C15 TaV2 [Fd-3m], Sc substituting for V, 1 in 16 | DFT (PBEsol) | ΔE_sub: 2.06 eV
ordered Sn0.4375Ge0.3125Si0.25 [P1, no. 1], neutral Sn_Ge (next to 1 Ge and 3 Sn), 32-atom cell, from the pure elements | r2SCAN meta-GGA (remark: doubtful: it includes the strain energy of another functional's geometry) | formation energy E_f: 0.23 eV
HfSbSe4 [C2/m], sheet, 1 layer | r²SCAN-L (remark: doubtful) | work function: 5.61 eV
V2ZnN [R-3m], (11-20) surface, 5.7 Å film | r2SCAN meta-GGA | average distance from each atom to its closest neighbor: 2.082 Å | separation of the film's two opposite outermost atomic planes: 4.642 Å | shortest interatomic distance: 1.851 Å
K6O2Se [P-31m, no. 162] | r²SCAN+D3(BJ)-ATM | atomic volume: 31.3 Å3/atom
ordered Ba0.75Sr0.25Au [Im-3m, no. 229], neutral Sr_Ba, 32-atom cell | HSE06 hybrid DFT | mean density of states in a window of roughly ±0.4 eV centred on EF: 0.659 states/eV per atom
Hf6Rh8NiPt [I4/mmm] | MACE-MPA-0 (machine-learned potential) | formation energy: -0.80 eV atom⁻¹
Sr2Cu [Pnma], (010) surface, 6.4 Å film | HISS (remark: doubtful: it includes the strain energy of another functional's geometry) | specific surface energy: 0.49 J m-2
MgZr3Ru2 [P4/mmm] | PET-MAD-S 1.6 (machine-learned potential) | atomic volume: 19.1 Å3/atom
SnSi6C [Cm, no. 8], (010) face, 9.1 Å film | TPSS | calculated Eg: 0.00 eV
Cu2NiAsS4 [I-42m, no. 121], Zn_Cu, 1 in 8 | r2SCAN meta-GGA | ΔE_sub: -0.66 eV
Ti6PdSb [Pm-3], Mg substituting for Ti, 16.7% Mg | HSEsol | mean density of states in a window of roughly ±0.4 eV centred on EF: 0.550 states/eV per atom